Formula & Symmetry & Case & Theory & Result \\
\hline
Sc$_3$Ru$_3$ZnGa$_8$ & Pm$\bar{3}$m, cubic & far pair & HSE06 & electronic density of states near the Fermi level (within about 0.4 eV) 0.312 states/eV per atom \\
CaPt$_2$O$_4$ & P4$_2$/mmc, tetragonal & - & PBEsol & electronic density of states near the Fermi level (within about 0.4 eV) 0.609 states/eV per atom \\
HfWSi & Pnma, orthorhombic & point defect $\mathrm{Mo_{W}}$, 12.5% Mo & PBEsol & electronic density of states near the Fermi level (within about 0.4 eV) 0.405 states/eV per atom \\
Au$_2$Ag & I4$_1$/amd, tetragonal & neutral point defect $\mathrm{Ag_{i}}$, 24-atom cell & PBEsol & electronic density of states near the Fermi level (within about 0.4 eV) 0.284 states/eV per atom \\
A15 V$_3$Pt & Pm$\bar{3}$n, cubic & point defect $\mathrm{Cu_{Pt}}$, 1 in 8 & HSE06 & electronic density of states near the Fermi level (within about 0.4 eV) 0.808 states/eV per atom \\
Nb (niobium) & - & - & TM & electronic density of states near the Fermi level (within about 0.4 eV) 1.462 states/eV per atom \\
TiRh$_5$ & Cmmm, orthorhombic & point defect $\mathrm{Mn_{Ti}}$, 1 in 6 & PBEsol & electronic density of states near the Fermi level (within about 0.4 eV) 1.059 states/eV per atom; DOS spin polarization near E$_F$ 5.35 %; total spin magnetic moment of the cell 2.174 μB; maximum local spin moment 2.913 μB \\
La$_4$Pt & I4/m, tetragonal & - & HSE06 & electronic density of states near the Fermi level (within about 0.4 eV) 1.031 states/eV per atom \\